Computed values

SevenNet-0 (machine-learned potential) run on SnGe2S3 (space group I4/mmm), on the lattice of SnGe2Se3 (remark: without LO-TO splitting) finished: top zone-centre optical mode = 215 cm⁻¹
PBEsol+D3(BJ) run on Se (space group P3_121), -1.5% biaxial strain in the (0001) plane (remark: without LO-TO splitting) finished: top zone-centre optical mode = 197 cm⁻¹ [experiment: unstrained Se (trigonal, P3121): highest zone-centre phonon = 237 cm⁻¹ (A1 mode, Raman scattering)]